DFT results

formula, case, method, Sb(central)–O(leaving) bond length [Å], absolute value of the imaginary frequency [cm-1], d(Sb–F) of the forming bond [Å], entering group–reaction centre–leaving group angle [degrees]
the first transition state in the aqueous cleavage of the Sb-O bond of Sb(OH)2-OSb(OH)2 (a cluster model of the native oxide of a III-V compound of Sb) by F⁻, "3 further explicit waters, etchant at 1 mol/L, associative path; at this point: Sb-F forms", B3LYP-D4/C-PCM, 2.008, 62, 2.986, 87